Calculated properties

[DFT (PBEsol)] ordered ZnGeP1.5Sb0.5 (C2), -1.2% [010] uniaxial strain (remark: without LO-TO splitting): top zone-centre optical mode = 367 1/cm
[GFN1-xTB (tight binding)] PbSi3CGe3 (Pmm2) (remark: without LO-TO splitting): top zone-centre optical mode = 731 1/cm
[PET-OMat-S (machine-learned potential)] Ag2BiAsO6 (C2), +1.2% uniaxial strain along [100] (remark: without LO-TO splitting): top zone-centre optical mode = 590 1/cm
[PET-OMat-S (machine-learned potential)] SnCdSe2 (P4/mmm), in the unit cell of CdHgSe2 (remark: without LO-TO splitting): top zone-centre optical mode = 132 1/cm
[EAM (force field)] Ta2Co (I4/mcm) (remark: without LO-TO splitting): top zone-centre optical mode = 304 1/cm
[DFT (PBEsol)] GaAu2CdBa (I-4m2) (remark: without LO-TO splitting): top zone-centre optical mode = 144 1/cm
[DFT (r2SCAN)] ZnHgCdSe3 (Cm) (remark: without LO-TO splitting): top zone-centre optical mode = 209 1/cm
[DFT (r2SCAN)] LuRbS2 (P6_3/mmc) (remark: without LO-TO splitting): top zone-centre optical mode = 292 1/cm
[MACE-MPA-0 (machine-learned potential)] Au3K3P2 (R-3m) (remark: doubtful: it relaxed to a cell whose proportions differ from the given one's by over 8%; without LO-TO splitting): top zone-centre optical mode = 306 1/cm
[DFT (PBEsol)] Zn3Au2CuPd6 (Cmmm), 5 GPa (remark: without LO-TO splitting): top zone-centre optical mode = 239 1/cm
[PET-OMat-S (machine-learned potential)] Hf8Fe3Ni (P422) (remark: without LO-TO splitting): top zone-centre optical mode = 258 1/cm
[hybrid DFT (HSE06)] CuIn (P6_3/mmc), 20 GPa (remark: without LO-TO splitting): top zone-centre optical mode = 321 1/cm
[DFT (r2SCAN)] TaHfScO6 (P4_2nm), +1.5% [100] uniaxial strain (remark: without LO-TO splitting): top zone-centre optical mode = 831 1/cm
[DFT (PBEsol)] MoRu2Ni2 (I4mm), +4.5% shear strain between [001] and [110] (remark: without LO-TO splitting): top zone-centre optical mode = 264 1/cm
[PET-OMat-S (machine-learned potential)] RhLiSe2 (P-3m1) (remark: without LO-TO splitting): top zone-centre optical mode = 279 1/cm
[r²SCAN+D3(BJ)] Cs3H2F (Immm) (remark: without LO-TO splitting): top zone-centre optical mode = 629 1/cm